Within r2SCAN, LaPdPO [P4/nmm] is found to have a field gradient Vzz (O) of 0.70 ×10²¹ V/m², a field gradient's asymmetry (O) of 0.00, a quadrupole coupling size (O) of 0.433 MHz and a highest NQR line (O) of 0.130 MHz.